First-principles data

Within r²SCAN, 1T-ZrSe2 (space group P-3m1) is found to have a magnetization M of 0.00 μB per atom.
a (20-3)-oriented KCl5 surface (space group Cm, no. 8) was studied in r2SCAN+rVV10, where its surface energy per unit area equals 0.15 J/m2.
Within r²SCAN, Li2RuO3 (space group C2/m, no. 12) is found to have a bulk modulus B0 of 130 GPa.
HfZn2Sn (space group P4/mmm, no. 123) was studied in r²SCAN, where its magnetization M equals 0.00 μB per atom.